Simulation summary

HSE06 predicts that a monoclinic Sc2Pd2Ge(100) slab [C2/c] (t_film = 8.5 Å) has a DOS within ~0.2 eV of EF of 0.454 states/eV per atom.

PBEsol gives an orthorhombic FeCo5Al6(010) slab [Cmmm] (t_film = 12.0 Å) a DOS within ~0.2 eV of EF of 0.749 states/eV per atom.

optPBE-vdW predicts that the (100) surface of HfNb2VC4 [I4/mmm] (4.4 Å film) has a DOS within ~0.2 eV of EF of 0.480 states/eV per atom.

vdW-DF-C09 gives the (100) surface of V7Cr [I4/mmm] (8.3 Å film) a DOS within ~0.2 eV of EF of 1.466 states/eV per atom.

SCAN+rVV10 predicts that ZrTiTe3 [P21/m] has a DOS within ~0.2 eV of EF of 0.480 states/eV per atom.

HSE06 predicts that the (110) surface of MgPtPdAl [F-43m] (8.7 Å film) has a DOS within ~0.2 eV of EF of 0.305 states/eV per atom.

PBEsol predicts that a rhombohedral Zr2S3(11-20) slab [R-3] (t_film = 12.3 Å) has a DOS within ~0.2 eV of EF of 0.381 states/eV per atom.

r2SCAN+SOC predicts that tetragonal Y5Ru4Ga [P4/mmm] (remark: doubtful) has a DOS within ~0.2 eV of EF of 0.633 states/eV per atom.

r²SCAN predicts that a tetragonal BaAg2Al2(100) slab [P4/nmm] (t_film = 4.6 Å) has a DOS within ~0.2 eV of EF of 0.523 states/eV per atom.

PBEsol gives a tetragonal SrAu2Sn2(100) slab [P4/nmm] (t_film = 4.6 Å) (remark: doubtful) a DOS within ~0.2 eV of EF of 0.565 states/eV per atom.

BLYP+U gives tetragonal NdIrP [I41md] a DOS within ~0.2 eV of EF of 0.569 states/eV per atom, a spin polarization ratio near the Fermi energy of 6.15 % and a largest atomic spin magnetic moment of 2.869 μ_B.

HSE06 gives tetragonal MoRh2Co [I4/mmm] a DOS within ~0.2 eV of EF of 0.429 states/eV per atom, a spin polarization ratio near the Fermi energy of -20.03 % and a largest atomic spin magnetic moment of 2.338 μ_B.

r²SCAN gives the (100) surface of NaPdTl2F6 [I4/mmm] (5.9 Å film) a DOS within ~0.2 eV of EF of 0.517 states/eV per atom.

HSEsol gives a hexagonal YZrB4(11-20) slab [P6/mmm] (t_film = 9.6 Å) a DOS within ~0.2 eV of EF of 0.259 states/eV per atom.

r²SCAN predicts that a tetragonal Sc3AuGa2(110) slab [P4/mmm] (t_film = 4.8 Å) (remark: doubtful) has a DOS within ~0.2 eV of EF of 1.048 states/eV per atom.

HSE06 gives a monoclinic Zr2Ti3Si4(010) slab [P21/c] (t_film = 10.2 Å) a DOS within ~0.2 eV of EF of 0.519 states/eV per atom.

HSE06 predicts that a hexagonal Pt2B(10-11) slab [P63/mmc] (t_film = 9.8 Å) has a DOS within ~0.2 eV of EF of 0.246 states/eV per atom.

HSE06 gives the (110) surface of MgRuGa [I4mm] (9.0 Å film) a DOS within ~0.2 eV of EF of 0.383 states/eV per atom.

HSE06 gives the (010) surface of Ag3GaAl2 [Pmmn] (13.1 Å film) a DOS within ~0.2 eV of EF of 0.197 states/eV per atom.

r²SCAN predicts that a tetragonal Ti2Ge(101) slab [P4/nmm] (t_film = 9.7 Å) has a DOS within ~0.2 eV of EF of 1.161 states/eV per atom.

PBEsol predicts that a hexagonal HfNi3Ge2(10-10) slab [P63/mmc] (t_film = 7.0 Å) has a DOS within ~0.2 eV of EF of 0.651 states/eV per atom.

r2SCAN+rVV10 predicts that the (100) surface of ScZr2Ni2 [P4/mbm] (7.3 Å film) has a DOS within ~0.2 eV of EF of 0.965 states/eV per atom.

v2-sregTM gives a tetragonal In3Ga2Te5(110) slab [I4/mmm] (t_film = 6.1 Å) (remark: doubtful) a DOS within ~0.2 eV of EF of 0.367 states/eV per atom.

r²SCAN gives a (110)-cut slab of YScAuAg (approximately 10 Å thick, with Zn on the outermost Ag sites) a DOS within ~0.2 eV of EF of 0.873 states/eV per atom.

vdW-DF-cx predicts that LaIrRhSb2 [P4/nmm] has a DOS within ~0.2 eV of EF of 0.762 states/eV per atom.

rev-vdW-DF2 gives a monoclinic BaPdIn(001) slab [C2/m] (t_film = 22.8 Å) a DOS within ~0.2 eV of EF of 0.669 states/eV per atom.

r²SCAN gives a tetragonal BaCoGe(101) slab [P4/nmm] (t_film = 14.8 Å) (remark: doubtful: the cell isn't fully relaxed) a DOS within ~0.2 eV of EF of 0.543 states/eV per atom, a spin polarization ratio near the Fermi energy of -25.18 % and a largest atomic spin magnetic moment of 1.148 μ_B.

PBEsol predicts that a B2 TiRu(110) slab (t_film = 10.8 Å) has a DOS within ~0.2 eV of EF of 0.677 states/eV per atom.

PBEsol gives tetragonal LaRhSiN [P4/nmm] a DOS within ~0.2 eV of EF of 0.383 states/eV per atom, a Hill shear modulus of 75.98 GPa, a Young's modulus E in the Hill approximation of 196.9 GPa, an elastic stiffness c11 of 222.5 GPa, an elastic stiffness c12 of 117.1 GPa and an elastic stiffness c13 of 116.7 GPa.

LDA gives an orthorhombic Ti4In(010) slab [Immm] (t_film = 3.9 Å) a DOS within ~0.2 eV of EF of 1.367 states/eV per atom.

HSE06 predicts that the (110) surface of VCo4Al5 [P4/mmm] (7.9 Å film) has a DOS within ~0.2 eV of EF of 0.313 states/eV per atom.

PBEsol gives the (001) surface of Ba3Sr [Cmcm] (10.3 Å film) a DOS within ~0.2 eV of EF of 1.238 states/eV per atom.